Simulation summary

rhombohedral LaAlO3 [R-3c], Mg on Al's site, in its lowest form at each charge; HSE06 hybrid DFT (remark: not checked against measurements); (0/-1) level relative to the valence band maximum: 0.29 eV
initially bare Ru(0001), after adsorbing 23.8 F per nm², reaction F(g) → F(surface), 0.76 nm² cell; RPBE//r²SCAN+rVV10 (remark: r2SCAN+rVV10 missed its lab check; a rebuilt layer, which a real surface needn't reach); average reaction energy from zero to this coverage: -3.12 eV
HBr adsorbed on the clean Ni(111) surface, coverage 1.20 per nm², reacted: split into Br (on Ni) and H (on Ni), 1 Br-H bond opened; rev-vdW-DF2 (remark: the same calculation in r2SCAN+rVV10 missed its lab check; other products may be lower); energy of reactive adsorption from the gas phase, negative for exothermic adsorption: -2.17 eV
Ga2O3 (amorphous), O atom (neighbours Ga at 1.84 Å (which has 4 O), Ga at 1.88 Å (5 O), Ga at 1.95 Å (3 O); 3.14 Å from the defect) at an O vacancy holding one H (charge -1; as H on metal; the missing O was bonded to 3 Ga; nearest metals Ga at 1.6 Å, Ga at 1.6 Å, Ga at 2.1 Å, Ga at 3.3 Å and Ga at 3.4 Å); r2SCAN meta-GGA (remark: not checked against measurements; a learned potential made the glass; metals trap two of the electrons, and in HSE06 such forms are almost never as stable as charge +1; without the cell's charged background, about 0.2 eV higher per unit of positive charge; with the core hole its sign may differ); O 1s BE shift (initial state only) vs. mean O BE of the defect-free film: 0.47 eV; initial-state chemical shift of the O 1s XPS binding energy from the same atom's defect-free value: -0.40 eV
clean Si-Co-Si trilayer-terminated CoSi2(111) with adsorbed SiHCl3, molecularly adsorbed at 0.91 per nm²; r²SCAN+rVV10 in VASP (remark: not checked against measurements; at best metastable, as a reacted form is lower in r2SCAN+rVV10); adsorption energy, defined as E(adsorbate/surface) − E(surface) − E(free adsorbate): -0.41 eV
gaseous SnF2Cl⁺, singlet, cation of: chlorodifluorotin; ωB97X-D3(BJ); central atom–ligand distance d(Sn–F): 1.845 Å; Sn–Cl separation: 2.195 Å; Cl–Sn–F angle: 124 °; F–Sn–F angle: 112 °
a-InGaZnO4 (low density, 4.75 g/cc), In atom (bonded to 4 O; 2.13 Å from the defect) at an O vacancy holding one H (charge +1; as H on metal; the missing O was bonded to 2 In and 1 Ga; nearest metals Ga at 1.7 Å, In at 2.1 Å, Zn at 3.3 Å, In at 3.4 Å and In at 3.6 Å); LAK on r²SCAN geometries (remark: such values missed their lab check, which had only other elements; a learned potential made the glass; includes a lasting rearrangement of the glass; the sign means little, as η is near 1); ¹¹⁵In quadrupolar coupling constant C_Q: -376 MHz
sellaite (magnesium fluoride), N_F; HSE06 hybrid DFT (remark: the host's gap may be too narrow); (0/-1) level relative to the valence band maximum: 6.20 eV; (0/-1) level's depth below the conduction band minimum: 3.26 eV; (-1/-2) level relative to the valence band maximum: 8.30 eV; (-1/-2) level's depth below the conduction band minimum: 1.17 eV
c-silicon, (V_Si + H_i) complex, charge -1, spin 1, about C3v symmetry, nucleus: Si with 3 Si at 2.34 to 2.37 Å, with the most spin, mean of 3 alike; r²SCAN on HSE06 geometries (remark: the ground state is unsure; the isotropic part lacks core polarization); ²⁹Si isotropic hyperfine coupling constant: -233 MHz; ²⁹Si anisotropic hyperfine parameter b (with A∥ = a + 2b): -18.2 MHz
hydroxylated α-cristobalite SiO2(101) (4.9 OH/nm², single silanols), etch step (*O)3Si(OCH3) + H2O(g) → (*O)2Si(OCH3)(OH) + *OH (H2O breaking the Si-O back bond), 1.63 nm² surface cell; transition-state theory on HSE06-D3(BJ)//r²SCAN+rVV10 (remark: r2SCAN+rVV10 missed its lab check on barriers); log10 of the reaction rate per free site in s⁻¹ from the gas phase at 1 Torr and 25 °C: -18.5; log10 of the reaction rate per free site in s⁻¹ from the gas phase at 1 Torr and 250 °C: -9.8; log10 of the reaction rate per free site in s⁻¹ from the gas phase at 1 Torr and 600 °C: -5.1; decadic logarithm of the barrier-crossing rate constant in s⁻¹ from the adsorbed state at 25 °C: -18.1; decadic logarithm of the barrier-crossing rate constant in s⁻¹ from the adsorbed state at 250 °C: -5.1; decadic logarithm of the barrier-crossing rate constant in s⁻¹ from the adsorbed state at 600 °C: 1.9
solution-phase reaction H2O + Si(OSiH3)3(OP(O)(OH)2) = Si(OH)(OSiH3)2(OP(O)(OH)2) + SiH3(OH) (forward direction, solvent: water), purely implicit solvation in pure water, undissociated molecules at 1 M; LC-ωPBE-D3(BJ)/SMD//B3LYP-D4 (remark: checked against only a few measurements); free energy of reaction ΔGr (T = 25 °C): 4.0 kJ/mol
Mo(110) surface with a 1/2 ML (2×1) oxygen overlayer in threefold sites, C atom (bonded to O and 2 C; one of 2 alike) of intact adsorbed acetylacetone (enol), 0.89 nm⁻² coverage; r²SCAN+rVV10 (remark: at best metastable, as a reacted form is lower); bonded C–O distance: 1.30 Å; length of the shortest carbon–carbon bond: 1.39 Å; largest bonded C–C distance: 1.49 Å; height along the surface normal, measured from the adsorbate-free slab's topmost heavy atom: 2.8 Å